Calculated properties

We ran DFT (PBEsol) on InAlGa2O6 [R3] and found that its InGa3O6–InAl3O6 mixing energy (R3 endmembers as reference) is 1.934 meV/atom. When InAl2GaO6 [R3] is calculated with DFT (PBE) (remark: doubtful: it includes the strain energy of another functional's geometry), the InGa3O6–InAl3O6 mixing energy (R3 endmembers as reference) is -0.602 meV/atom.